Calculated properties

## clean W(110), surface W atom (bonded to 10 W, and to C of the adsorbate; 0.1 Å above the adsorbate-free surface's top heavy atom; one of 2 alike) beside intact adsorbed 3-hexyne, adsorbate coverage of 0.88 per nm²
PBEsol ΔSCF on r2SCAN+rVV10 geometries results
remark: its lab check passed, but had no case like this
core-level W 4f7/2 binding energy (from the Fermi level, calibrated to one measured line): 31.34 eV
core-level W 4f7/2 binding-energy shift (relative to the substrate's own line): -0.05 eV